Calculated properties

Task: estimate the PBEsol on r2SCAN geometries result for Ta diffusion by exchange with a vacancy in hafnium nitride (HfN) in Fm3̄m (substitutional on the Hf site, paired with V_Hf) (remark: not checked against measurements).
Answer: vacancy–solute binding energy, positive for attraction 0.09 eV

Q: What does r2SCAN meta-GGA give for Co diffusion by exchange with a vacancy in Ru-Al compound RuAl in Pm3̄m (substitutional on the Al site, paired with V_Al) (remark: not checked against measurements; the vacancy wasn't relaxed in its final electronic state)?
A: The vacancy–solute binding energy, positive for attraction is 0.10 eV.

Task: estimate the RPBE on r2SCAN geometries result for Pt diffusion by exchange with a vacancy in molybdenum silicide (MoSi₂) in I4/mmm (substitutional on the Si site, paired with V_Si) (remark: not checked against measurements; may not be converged with the cell's size).
Answer: vacancy–solute binding energy, positive for attraction 0.29 eV

Task: estimate the r2SCAN meta-GGA result for Co diffusion by exchange with a vacancy in Al-Sc compound Al₃Sc in Pm3̄m (substitutional on the Al site, paired with V_Al) (remark: not checked against measurements).
Answer: vacancy–solute binding energy, positive for attraction -0.04 eV

Q: What does RPBE on r2SCAN geometries give for Zn diffusion by exchange with a vacancy in Cu-Al compound CuAl₂ in I4/mcm (substitutional on the Al site, paired with V_Al) (remark: not checked against measurements)?
A: The vacancy–solute binding energy, positive for attraction is 0.19 eV.

Task: estimate the RPBE on r2SCAN geometries result for Co diffusion by exchange with a vacancy in tungsten silicide (WSi₂) in I4/mmm (substitutional on the W site, paired with V_W) (remark: not checked against measurements; may not be converged with the cell's size).
Answer: vacancy–solute binding energy, positive for attraction 0.24 eV

Q: What does PBEsol on r2SCAN geometries give for W diffusion by exchange with a vacancy in Ni-Al compound NiAl in Pm3̄m (substitutional on the Ni site, paired with V_Ni) (remark: not checked against measurements)?
A: The vacancy–solute binding energy, positive for attraction is 0.11 eV.

Task: estimate the r2SCAN meta-GGA result for Pt migration by the vacancy mechanism in TiN in Fm-3m (on N's site, paired with a vacancy of N) (remark: not checked against measurements).
Answer: vacancy–solute binding energy, positive for attraction 0.05 eV

Task: estimate the RPBE on r2SCAN geometries result for Mo diffusion by exchange with a vacancy in tantalum carbide (Ta₂C) in P3̄m1 (substitutional on the Ta site, paired with V_Ta) (remark: not checked against measurements).
Answer: vacancy–solute binding energy, positive for attraction 0.09 eV

Q: What does PBEsol on r2SCAN geometries give for Cu diffusion by exchange with a vacancy in titanium carbide (TiC) in Fm3̄m (substitutional on the C site, paired with V_C) (remark: not checked against measurements)?
A: The vacancy–solute binding energy, positive for attraction is 0.09 eV.

Task: estimate the r2SCAN meta-GGA result for Si migration by the vacancy mechanism in TiAl3 in I4/mmm (on Al's site, paired with a vacancy of Al) (remark: not checked against measurements).
Answer: vacancy–solute binding energy, positive for attraction 0.10 eV

Q: What does optB86b-vdW on r2SCAN geometries give for Ru diffusion by exchange with a vacancy in vanadium nitride (V₂N) in P3̄1m (on the V sublattice, in a pair with one V vacancy) (remark: not checked against measurements)?
A: The vacancy–solute binding energy, positive for attraction is 0.39 eV.